Calculated properties

hydroxylated monoclinic HfO2(-111) surface (2.3 terminal OH/nm², 2.3 bridging OH/nm²), S atom (in ClOS; bonded to O and Cl, and to O of the surface) of reacted SOCl2 (split into ClOS (on Hf and O) and Cl (on Hf)), coverage 0.76 per nm²
functional: r²SCAN on r²SCAN+rVV10 geometries
remark: other products may be lower
atoms-in-molecules (AIM) charge on S in the ground state: 2.25 e